Formula & Space group & Functional & Onset of direct absorption at 1 per μm [eV] & Calculated onset above band gap [eV] & Onset of direct absorption at 10 per μm [eV] & Direct absorption at 589 nm [per μm] & Efficiency of an ideal solar cell 0.5 μm thick by direct absorption [%] \\
\hline
C7H16AgB11N4 & P-1 & r²SCAN+rVV10 shifted to the HSE06 gap & 6.03 & 0.05 & 6.28 & 0.00 & 0.0 \\
K2CoF4 & No. 12 & r²SCAN+U shifted to the HSE06 gap & 6.59 & 1.56 & 7.16 & 0.00 & 0.0 \\
Ga2SbS4 & P4/nnc & r²SCAN shifted to the HSE06 gap & 3.17 & 0.18 & 3.22 & 0.00 & 2.8 \\
Cs2Li2SrBr6 & No. 12 & r²SCAN+rVV10 shifted to the HSE06 gap & 5.73 & 0.23 & 6.50 & 0.00 & 0.0 \\
B-V2O5 & - & r²SCAN shifted to the HSE06 gap & 2.84 & 0.20 & 3.14 & 0.00 & 5.4 \\
PbB5O7F3 & Cmc21 & r²SCAN shifted to the HSE06 gap + SOC & 6.30 & 0.08 & 6.36 & 0.00 & 0.0 \\
Ag5PS4Cl2 & Amm2 & r²SCAN shifted to the HSE06 gap & 3.01 & 0.43 & 3.76 & 0.00 & 3.9 \\
LiFe(SeO4)Cl & No. 11 & r²SCAN+U shifted to the HSE06 gap & 3.60 & 0.26 & 5.21 & 0.00 & 1.0 \\
CsMgMoCl6 & No. 149 & r²SCAN+U+rVV10 shifted to the HSE06 gap & 4.14 & 0.42 & 5.32 & 0.00 & 0.0 \\
Li2CaH4 & I41/amd & r²SCAN shifted to the HSE06 gap & 3.48 & 0.32 & 3.91 & 0.00 & 1.2 \\
Tl2MnCl2F2 & No. 139 & r²SCAN+U+rVV10 shifted to the HSE06 gap & 4.21 & 0.10 & 4.79 & 0.00 & 0.0 \\
C8H12N8O5 & No. 2 & r²SCAN+rVV10 shifted to the HSE06 gap & 4.27 & 0.02 & 4.31 & 0.00 & 0.0 \\
InAl7N8 & No. 8 & r²SCAN shifted to the HSE06 gap & 4.56 & 0.03 & 5.34 & 0.00 & 0.0 \\
Pb2In(PO4)(P2O7) & No. 14 & r²SCAN shifted to the HSE06 gap & 5.84 & 0.10 & 6.19 & 0.00 & 0.0 \\
ilmenite-type MgSnO3 & - & r²SCAN shifted to the HSE06 gap & 4.74 & 0.22 & 5.31 & 0.00 & 0.0 \\
PbICl & No. 62 & r²SCAN+rVV10 shifted to the HSE06 gap & 3.59 & 0.05 & 3.71 & 0.00 & 0.9 \\
K3Ca2UO6 & No. 12 & r²SCAN+U shifted to the HSE06 gap & 4.15 & 0.12 & 5.82 & 0.00 & 0.0 \\
Ba(OH)2·3H2O & Pnma & r²SCAN+rVV10 shifted to the HSE06 gap & 6.91 & 0.17 & 7.92 & 0.00 & 0.0 \\
C16H16N6O8 & No. 5 & r²SCAN+rVV10 shifted to the HSE06 gap & 4.26 & 0.03 & 4.55 & 0.00 & 0.0 \\
Y2Cr2O7 & No. 12 & r²SCAN+U shifted to the HSE06 gap & 3.62 & 0.05 & 3.78 & 0.00 & 0.8 \\
Ca7SeCl12 & No. 148 & r²SCAN+rVV10 shifted to the HSE06 gap & 5.81 & 0.03 & 5.96 & 0.00 & 0.0 \\
CsYSiO4 & P21/m & r²SCAN shifted to the HSE06 gap & 6.61 & 0.38 & 7.38 & 0.00 & 0.0 \\
CsCO3 & P21/c & r²SCAN shifted to the HSE06 gap & 6.53 & 0.03 & 6.55 & 0.00 & 0.0 \\
C13H13N5O & P-1 & r²SCAN+rVV10 shifted to the HSE06 gap & 4.30 & 0.05 & 4.32 & 0.00 & 0.0 \\